1. InLa2Zn3Al4 (P-4m2): DFT-r2SCAN E_form -0.47 eV/atom
2. tetragonal BeCdO₂ (I-42d), pressurized to 12 GPa: WC theoretical smallest direct gap 1.673 eV
3. Ca2Zn3Se4Te (Imm2): PET-MAD-S 1.6+D3(BJ) (machine-learned potential) E_form -1.19 eV/atom
4. monoclinic Ta₂O₃ (C2/c): HSE12s+SOC theoretical energy gap 0.00 eV